## low-density a-InGaZnO4 model with ρ = 5.53 g·cm⁻³, H atom (neighbours Ga at 1.65 Å (which has 3 O), In at 2.27 Å (5 O); nearest O at 2.57 and 2.78 Å) at an O vacancy holding one H (charge +1; as H on metal; the missing O was bonded to 2 In, 1 Ga and 1 Zn; nearest metals Ga at 1.8 Å, In at 2.2 Å, In at 2.6 Å, Zn at 3.6 Å and Zn at 3.7 Å)
HSE06 on r2SCAN geometries results
remark: such values missed their lab check, which had only other elements; a learned potential made the glass; includes a lasting rearrangement of the glass
²H quadrupole coupling constant C_Q: 0.051 MHz
EFG tensor asymmetry: 0.23